Simulation summary

With r2SCAN shifted to the HSE06 gap, we obtain for Ti2NiOsSb2 in I-42d a calculated absorption edge offset above Eg of 0.44 eV, a direct absorption edge (α = 10 μm⁻¹) of 1.79 eV, an α_dir(589 nm) of 40 per μm and a theoretical maximum power conversion efficiency of a 0.5 μm thick solar cell from direct absorption of 19.5 %.
Calculations on SrAu2SiTe4 in I222 with r2SCAN shifted to the HSE06 gap with spin–orbit coupling yield a calculated absorption edge offset above Eg of 1.10 eV, a direct absorption edge (α = 10 μm⁻¹) of 2.14 eV, an α_dir(589 nm) of 8.8 per μm and a theoretical maximum power conversion efficiency of a 0.5 μm thick solar cell from direct absorption of 6.2 %.
With r2SCAN+rVV10 shifted to the HSE06 gap, we obtain for hexagonal ordered Cs0.5K0.5Po in P-6m2, #187 a calculated absorption edge offset above Eg of 1.17 eV, a direct absorption edge (α = 10 μm⁻¹) of 2.59 eV, an α_dir(589 nm) of 0.95 per μm and a theoretical maximum power conversion efficiency of a 0.5 μm thick solar cell from direct absorption of 8.2 %.
Calculations on Tl2YNpO8 in Cmmm with r2SCAN shifted to the HSE06 gap yield a calculated absorption edge offset above Eg of 0.71 eV, a direct absorption edge (α = 10 μm⁻¹) of 3.51 eV, an α_dir(589 nm) of 0.00 per μm and a theoretical maximum power conversion efficiency of a 0.5 μm thick solar cell from direct absorption of 9.3 %.
Calculations on monoclinic Na2LaPuS4 in P2/m, #10 with r2SCAN shifted to the HSE06 gap yield a calculated absorption edge offset above Eg of 0.33 eV, a direct absorption edge (α = 10 μm⁻¹) of 3.50 eV, an α_dir(589 nm) of 0.00 per μm and a theoretical maximum power conversion efficiency of a 0.5 μm thick solar cell from direct absorption of 10.1 %.
Calculations on orthorhombic Rb3AlBi2 in Ibam, #72 with r2SCAN shifted to the HSE06 gap with spin–orbit coupling yield a calculated absorption edge offset above Eg of 0.03 eV, a direct absorption edge (α = 10 μm⁻¹) of 1.38 eV, an α_dir(589 nm) of 23 per μm and a theoretical maximum power conversion efficiency of a 0.5 μm thick solar cell from direct absorption of 8.8 %.
Calculations on monoclinic Y2CoRhO6 in P2_1/c, #14 with r2SCAN+U shifted to the HSE06 gap yield a calculated absorption edge offset above Eg of 0.27 eV, a direct absorption edge (α = 10 μm⁻¹) of 3.11 eV, an α_dir(589 nm) of 0.00 per μm and a theoretical maximum power conversion efficiency of a 0.5 μm thick solar cell from direct absorption of 6.4 %.
Calculations on monoclinic Rb3La2PuSe6 in C2/m, #12 with r2SCAN+rVV10 shifted to the HSE06 gap yield a calculated absorption edge offset above Eg of 0.60 eV, a direct absorption edge (α = 10 μm⁻¹) of 4.13 eV, an α_dir(589 nm) of 0.00 per μm and a theoretical maximum power conversion efficiency of a 0.5 μm thick solar cell from direct absorption of 2.3 %.
Calculations on monoclinic SbOSe in C2, #5 with r2SCAN+rVV10 shifted to the HSE06 gap yield a calculated absorption edge offset above Eg of 0.55 eV, a direct absorption edge (α = 10 μm⁻¹) of 2.33 eV, an α_dir(589 nm) of 5.8 per μm and a theoretical maximum power conversion efficiency of a 0.5 μm thick solar cell from direct absorption of 14.8 %.
With r2SCAN+rVV10 shifted to the HSE06 gap, we obtain for Na3PrAc2Te6 in C2/m (remark: 4f levels left out) a calculated absorption edge offset above Eg of 0.68 eV, a direct absorption edge (α = 10 μm⁻¹) of 2.83 eV, an α_dir(589 nm) of 0.00 per μm and a theoretical maximum power conversion efficiency of a 0.5 μm thick solar cell from direct absorption of 8.1 %.
With r2SCAN shifted to the HSE06 gap, we obtain for tetragonal HoY4N5 in I4/mmm, #139 (remark: 4f levels left out) a calculated absorption edge offset above Eg of 0.39 eV, a direct absorption edge (α = 10 μm⁻¹) of 1.59 eV, an α_dir(589 nm) of 19 per μm and a theoretical maximum power conversion efficiency of a 0.5 μm thick solar cell from direct absorption of 22.0 %.
With r2SCAN+rVV10 shifted to the HSE06 gap, we obtain for In5BrCl4 in I4/m a calculated absorption edge offset above Eg of 0.02 eV, a direct absorption edge (α = 10 μm⁻¹) of 2.87 eV, an α_dir(589 nm) of 4.6 per μm and a theoretical maximum power conversion efficiency of a 0.5 μm thick solar cell from direct absorption of 26.7 %.
With r2SCAN shifted to the HSE06 gap with spin–orbit coupling, we obtain for K2Ca2BiSb in P4mm a calculated absorption edge offset above Eg of 0.17 eV, a direct absorption edge (α = 10 μm⁻¹) of 2.25 eV, an α_dir(589 nm) of 6.6 per μm and a theoretical maximum power conversion efficiency of a 0.5 μm thick solar cell from direct absorption of 26.6 %.
With r2SCAN+rVV10 shifted to the HSE06 gap, we obtain for tetragonal AgInGeSe4 in I-4, #82 a calculated absorption edge offset above Eg of 0.03 eV, a direct absorption edge (α = 10 μm⁻¹) of 2.77 eV, an α_dir(589 nm) of 1.8 per μm and a theoretical maximum power conversion efficiency of a 0.5 μm thick solar cell from direct absorption of 21.0 %.
With r2SCAN+rVV10 shifted to the HSE06 gap, we obtain for BaAg2SiTe2Se2 in C2 a calculated absorption edge offset above Eg of 1.19 eV, a direct absorption edge (α = 10 μm⁻¹) of 2.82 eV, an α_dir(589 nm) of 1.3 per μm and a theoretical maximum power conversion efficiency of a 0.5 μm thick solar cell from direct absorption of 10.6 %.
Calculations on tetragonal CsRbAu4P2 in I-4m2, #119 with r2SCAN+rVV10 shifted to the HSE06 gap yield a calculated absorption edge offset above Eg of 0.01 eV, a direct absorption edge (α = 10 μm⁻¹) of 1.83 eV, an α_dir(589 nm) of 35 per μm and a theoretical maximum power conversion efficiency of a 0.5 μm thick solar cell from direct absorption of 32.4 %.
Calculations on trigonal Li2BaSrAsP in P3m1, #156 with r2SCAN shifted to the HSE06 gap yield a calculated absorption edge offset above Eg of 0.17 eV, a direct absorption edge (α = 10 μm⁻¹) of 2.36 eV, an α_dir(589 nm) of 3.5 per μm and a theoretical maximum power conversion efficiency of a 0.5 μm thick solar cell from direct absorption of 23.6 %.
With r2SCAN+rVV10 shifted to the HSE06 gap, we obtain for monoclinic Tl2TbScTe4 in P2/m, #10 (remark: 4f levels left out) a calculated absorption edge offset above Eg of 1.21 eV, a direct absorption edge (α = 10 μm⁻¹) of 2.30 eV, an α_dir(589 nm) of 2.6 per μm and a theoretical maximum power conversion efficiency of a 0.5 μm thick solar cell from direct absorption of 6.5 %.
With r2SCAN+rVV10 shifted to the HSE06 gap, we obtain for orthorhombic Rb2PdSe2 in Immm, #71 a calculated absorption edge offset above Eg of 0.69 eV, a direct absorption edge (α = 10 μm⁻¹) of 2.85 eV, an α_dir(589 nm) of 0.00 per μm and a theoretical maximum power conversion efficiency of a 0.5 μm thick solar cell from direct absorption of 7.8 %.
Calculations on orthorhombic C10H10AuCl5N2 in Ibam, #72 with r2SCAN+rVV10 shifted to the HSE06 gap yield a calculated absorption edge offset above Eg of 0.55 eV, a direct absorption edge (α = 10 μm⁻¹) of 3.66 eV, an α_dir(589 nm) of 0.00 per μm and a theoretical maximum power conversion efficiency of a 0.5 μm thick solar cell from direct absorption of 2.5 %.
With r2SCAN+U+rVV10 shifted to the HSE06 gap, we obtain for monoclinic Tl2MnPdBr6 in C2/m, #12 a calculated absorption edge offset above Eg of 0.02 eV, a direct absorption edge (α = 10 μm⁻¹) of 2.45 eV, an α_dir(589 nm) of 4.0 per μm and a theoretical maximum power conversion efficiency of a 0.5 μm thick solar cell from direct absorption of 23.0 %.
Calculations on NaBaAsS3 in P21/c with r2SCAN+rVV10 shifted to the HSE06 gap yield a calculated absorption edge offset above Eg of 0.22 eV, a direct absorption edge (α = 10 μm⁻¹) of 3.44 eV, an α_dir(589 nm) of 0.00 per μm and a theoretical maximum power conversion efficiency of a 0.5 μm thick solar cell from direct absorption of 6.6 %.
Calculations on monoclinic LaAuS2 in P2_1/m, #11 with r2SCAN+rVV10 shifted to the HSE06 gap yield a calculated absorption edge offset above Eg of 0.70 eV, a direct absorption edge (α = 10 μm⁻¹) of 3.09 eV, an α_dir(589 nm) of 0.10 per μm and a theoretical maximum power conversion efficiency of a 0.5 μm thick solar cell from direct absorption of 10.4 %.
Calculations on tetragonal NiAsO4 in I4_1md, #109 with r2SCAN+U shifted to the HSE06 gap yield a calculated absorption edge offset above Eg of 0.19 eV, a direct absorption edge (α = 10 μm⁻¹) of 1.63 eV, an α_dir(589 nm) of 30 per μm and a theoretical maximum power conversion efficiency of a 0.5 μm thick solar cell from direct absorption of 26.5 %.